DFT (PBEsol) run on Ga2Al3N3P2 (space group R3m) finished: V/N = 14.1 Å³/atom
PET-OMAD-S (machine-learned potential) run on PbSi5 (space group C2/m), -1.2% isotropic strain within the (001) plane finished: V/N = 22.4 Å³/atom
PET-OMat-S (machine-learned potential) run on Ca2ZnNAs (space group P21/m) finished: V/N = 20.0 Å³/atom
PET-OMat-S (machine-learned potential) run on RuGa2 (space group P4/mmm) finished: V/N = 17.2 Å³/atom
HSE06+D3(BJ) run on Hf2Sn2Se5S3 (space group Cm) finished: V/N = 23.5 Å³/atom
rigid-ion Morse (force field) run on Mg3ZnO4 (space group P3m1), +1.5% isotropic strain within the (0001) plane finished: V/N = 12.2 Å³/atom
BLYP run on LaHTe2 (space group P21/m) finished: V/N = 33.3 Å³/atom
mBEEF run on ScHfW4 (space group F-43m) finished: V/N = 17.7 Å³/atom
DFT (PBEsol) run on HfZr3Zn4 (space group Im-3m) finished: V/N = 17.7 Å³/atom
MACE-MPA-0 (machine-learned potential) run on Zn3InGaS6 (space group R3m) finished: V/N = 21.2 Å³/atom
HSE06 hybrid DFT run on Ag5Al (space group P4/mmm), -1.5% uniaxial strain along [100] finished: V/N = 17.1 Å³/atom
PET-OMat-S (machine-learned potential) run on Sr2LaSi6 (space group P6/mmm) finished: V/N = 22.6 Å³/atom
DFT (PBEsol) run on Cd2SeTe (space group Pmn21) finished: V/N = 31.0 Å³/atom
DFT-LDA run on rock-salt BaO (space group Fm-3m), +0.5% isotropic strain within the (110) plane finished: V/N = 20.5 Å³/atom
SOGGA run on In4AsPSb2 (space group I-4), +2% uniaxial strain parallel to [001] finished: V/N = 30.3 Å³/atom
r2SCAN meta-GGA run on SrCa3Sb4N4 (space group Cm) finished: V/N = 21.6 Å³/atom